## AuTaBr6 [R-3, rhombohedral]
r2SCAN results
electron effective mass: 0.80 m_e

## SrCaPb [Pnma, orthorhombic]
PBEsol results
remark: doubtful: the gap is so narrow that the bands may be inverted
electron effective mass: 0.14 m_e

## Zn3HgS3Se [Amm2]
r2SCAN results
electron effective mass: 0.14 m_e

## Cr2P2O7 [P21/c]
r2SCAN results
remark: doubtful
electron effective mass: 2.44 m_e

## BaLa2O4 [Cmcm, orthorhombic], [100] axis strained uniaxially by +0.75%
vdW-DF-C09 results
electron effective mass: 0.74 m_e

## lanthanum yttrium oxide [P-6m2, hexagonal], under biaxial strain of +0.8% in the (0001) plane
LDA results
electron effective mass: 0.52 m_e

## C5H4N2O2 [P21/m, monoclinic], under 1 GPa pressure
r2SCAN+rVV10 results
remark: doubtful
electron effective mass: 2.94 m_e

## SrSbS4 [P-1, triclinic]
PBEsol results
electron effective mass: 0.46 m_e

## C12H10P2Te2 [P1, triclinic]
LDA results
electron effective mass: 2.90 m_e

## C2H7N3O2 [P-1, triclinic], under 4 GPa pressure
HSE06+D3(BJ) results
electron effective mass: 2.68 m_e

## C4H8N3O4As [P1]
rev-vdW-DF2 results
remark: doubtful
electron effective mass: 5.03 m_e

## Y2SSe2 [R3m, rhombohedral]
LDA (VWN) results
electron effective mass: 0.69 m_e

## AsSe [P21/c]
rev-vdW-DF2 results
electron effective mass: 0.53 m_e

## C2N2O6Se2 [C2/c]
r2SCAN+D3(BJ) results
electron effective mass: 0.90 m_e

## Ca4Cd2As2BiSb [Cm, monoclinic], using the Ca4Mg2As2BiSb cell parameters
r2SCAN results
electron effective mass: 0.14 m_e

## LuSF [R-3m]
r2SCAN+D3(BJ)-ATM results
electron effective mass: 0.55 m_e